Within LDA, intermetallic Ta3Ir4Cu (#47) (remark: doubtful: it includes the strain energy of another functional's geometry) is found to have a formation energy of -0.44 eV per atom.
Within GGA-PBEsol, intermetallic Ba2AgCu (#160) is found to have a formation energy of -0.12 eV per atom.
Rb2V2Br5Cl (#38) was studied in HSE (remark: not the ground state), where its formation energy equals -1.79 eV per atom.
Within r2SCAN+SOC, intermetallic ZrRuAg2 (#123) is found to have a formation energy of -0.12 eV per atom.
CsMgTlF4 (cesium magnesium thallium fluoride) (#107) was studied in r²SCAN, where its formation energy equals -3.05 eV per atom.
Within LDA, Hf2GeS4Se2 (Cm) is found to have a formation energy of -1.07 eV per atom.
Pb4ZnS5 (I-4m2) was studied in r²SCAN, where its formation energy equals -0.50 eV per atom.
Within GGA-PBEsol, Hg2OTe (#122) is found to have a formation energy of -0.14 eV per atom.
Within r2SCAN+SOC, Fr2ZnF5 (francium zinc fluoride) (#123) is found to have a formation energy of -2.48 eV per atom.
Within HSE, Si2MoVN4 (#156) is found to have a formation energy of -0.48 eV per atom.
Within r²SCAN, Ba2ZrSnO6 (barium zirconium tin oxide) (#225) is found to have a formation energy of -3.06 eV per atom.
Within GGA-PBEsol, HfZrPtN (hafnium zirconium platinum nitride) (#187) is found to have a formation energy of -1.29 eV per atom.
Hf2TiS5Se (#8) was studied in GGA-PBEsol (remark: doubtful: it includes the strain energy of another functional's geometry), where its formation energy equals -1.47 eV per atom.
intermetallic W2RuIr (#139) was studied in r2SCAN+SOC, where its formation energy equals -0.12 eV per atom.
Within r²SCAN, Li2ThPbSe4 (lithium thorium lead selenide) (#10) is found to have a formation energy of -1.44 eV per atom.
Within r2SCAN+SOC, LaHgSi (lanthanum mercury silicide) (#109) is found to have a formation energy of -0.68 eV per atom.
Nb2RuNi (P4/mmm) was studied in HSE, where its formation energy equals -0.18 eV per atom.
Within BLYP, Li2MgBr3Cl (#38) (remark: doubtful: it includes the strain energy of another functional's geometry) is found to have a formation energy of -1.71 eV per atom.
Within GGA-PBEsol, Hg5S2Se2Te (R3m) is found to have a formation energy of -0.17 eV per atom.
Mo2Si (molybdenum silicide) (#162) was studied in HSE, where its formation energy equals 0.32 eV per atom.
PbZn3S2Se2 (#6) was studied in rSCAN (remark: doubtful: it includes the strain energy of another functional's geometry), where its formation energy equals -0.73 eV per atom.
α-NaFeO2-type SrHfN2 was studied in LDA (remark: doubtful: it includes the strain energy of another functional's geometry), where its formation energy equals -1.71 eV per atom.
Within LDA, RbBaSbCl6 (#149) (remark: doubtful: it relaxed to a cell whose proportions differ from the given one's by over 8%) is found to have a formation energy of -1.91 eV per atom.
LiSbSe2 (#166) was studied in r²SCAN, where its formation energy equals -0.71 eV per atom.
Within r2SCAN+rVV10, PbCd5Se6 (lead cadmium selenide) (#12) is found to have a formation energy of -0.67 eV per atom.
Within r2SCAN+D3(BJ), Na3Sr3P2Sb (#189) is found to have a formation energy of -1.01 eV per atom.
Within LDA, GaAlP2 (P21/m) is found to have a formation energy of -0.31 eV per atom.
Within HSE, Nb2NiAl3 (P63/mmc) is found to have a formation energy of -0.59 eV per atom.
Within LDA, Ag3SiF7 (#8) (remark: doubtful: it includes the strain energy of another functional's geometry) is found to have a formation energy of -2.07 eV per atom.
Within PET-MAD-S 1.6 (machine-learned potential), Ga5AlP3Sb3 (#156) is found to have a formation energy of -0.34 eV per atom.
HfV2C3 (hafnium vanadium carbide) (#164) was studied in BEEF-vdW, where its formation energy equals -0.57 eV per atom.
Sn5Ge4C3 (P3m1) was studied in GGA-PBEsol, where its formation energy equals 0.49 eV per atom.